First-principles data

Q: What does DD-RSH-CAM give for W_i in Bi3 Sb1 Te6 [R-3m] (an ordered alloy) (remark: a lower state may be missing; this method missed its lab check)?
A: The most positive thermodynamically stable charge state is 3 e and the minimum stable charge q_min is 0.00 e.